DFT results

AuScO₂ [No. 166] was studied in r²SCAN, where its density equals 8.24 g/cm³ and its cohesive energy equals 5.71 eV/atom. ZrFeCo [No. 74] was studied in r²SCAN, where its theoretical band gap equals 0.00 eV. Within r2SCAN+rVV10, the (010) surface of LaGaTe2 [Cmcm] is found to have a work function of 4.33 eV. Within r2SCAN+U, Sm₂NiCoO₆ [No. 14] (remark: 4f moments left out) is found to have a net magnetic moment of 0.30 μB per atom. Within r2SCAN+D4, MoTeSe [No. 164] is found to have a formation energy of -0.51 eV per atom. The (023) surface of Sc2ZrO5 [Cmcm] was studied in r²SCAN, where its surface energy equals 1.17 J/m². Within r²SCAN, K₂PdC₂ [No. 164] is found to have a lattice thermal conductivity along a at 300 K by the Boltzmann equation in r2SCAN of 2.10 W/(m K), a lattice thermal conductivity along b at 300 K by the Boltzmann equation in r2SCAN of 2.10 W/(m K), a lattice thermal conductivity along c at 300 K by the Boltzmann equation in r2SCAN of 15.52 W/(m K), a free path beyond which half of the heat is carried at 300 K by the Boltzmann equation in r2SCAN of 23.5 nm, a mean lattice thermal conductivity with one isotope of each element at 300 K by the Boltzmann equation in r2SCAN of 6.69 W/(m K) and a share of the heat-carrying phonons' scattering that is by four-phonon collisions at 300 K by the Boltzmann equation in r2SCAN of 21.0 %. Within r²SCAN, Ti₃CBi [No. 63] is found to have a volume of 16.2 Å³ per atom. Y4CN [C2/m] (spin-orbit: if heavy) was studied in r²SCAN, where its resistivity at 300 K of a square wire 8 nm wide in r2SCAN, with any correction for spin-orbit coupling equals 49.3 μΩ cm. Within HSE, half-Heusler ScAuSn [No. 216] is found to have a theoretical least direct gap of 1.72 eV. Measurements on Cu2ZnSiS4 (orthorhombic wurtz-stannite, Pmn21) find a density of 3.94 g/cm³ (observed). Measurements on Cu2ZnSiS4 (wurtz-stannite, Pmn21) find a smallest direct gap of 3.32 eV (300 K). Within r2SCANh, kesterite Cu₂ZnSiS₄ [No. 82] is found to have a theoretical least direct gap of 2.86 eV, a density of 4.03 g/cm³ and an energy above competing phases of -24 meV/atom. La2CoGaO6 [R-3] was studied in r2SCAN+rVV10, where its bulk modulus equals 202 GPa.